First-principles data

| Crystal | Space group | Case | Method | Remark | Result |
|---|---|---|---|---|---|
| HfZrO₄ | Pc | antimony on the hafnium site, total magnetic moment 1 μB for q = -4 and 0 μB for q = -5 | r2SCAN meta-GGA | one charge is never the lowest (negative U); the same atoms are lower as another defect; an unsure charge correction; the host also self-traps holes; such barriers missed their lab check, and real ones can be far lower | hole capture barrier from Marcus theory (initial charge state -5) 2.16 eV |
| monoclinic ZrO2 | P21/c | N on O's site, on the O site with 3 Zr neighbours at a mean 2.09 Å, net spin 0 μB at charge +5 and 1 μB at charge +4 | HISS | it has rearranged away from the named sites; an unsure charge correction; such barriers missed their lab check, and real ones can be far lower | Marcus barrier for electron capture in charge state +5 1.88 eV |
| cubic GaAs | - | vacancy–tin defect pair (V_As–Sn_Ga), total magnetic moment 0 μB for q = +2 and 1 μB for q = +1 | DD-r²SCAN | one charge is never the lowest (negative U); the carrier changes its orbital on the way; such barriers missed their lab check, and real ones can be far lower | Marcus barrier for electron capture in charge state +2 0.04 eV; classical hole capture barrier at charge +1 from the configuration coordinate diagram 0.22 eV; hole capture barrier from Marcus theory (initial charge state +1) 0.04 eV |
| alpha-quartz SiO₂ | P3₂21 | fluorine–carbon defect pair (F_O–C_O), total magnetization (μB): 1 for q = +2, 0 for q = +1, metastable minimum for q = +1 | HISS | one charge is never the lowest (negative U); a lower electronic state was found; the pair isn't bound at some charges; one vibration describes it poorly; such barriers missed their lab check, and real ones can be far lower | Marcus barrier for electron capture in charge state +2 1.01 eV; classical hole capture barrier at charge +1 from the configuration coordinate diagram 0.63 eV; hole capture barrier from Marcus theory (initial charge state +1) 0.10 eV |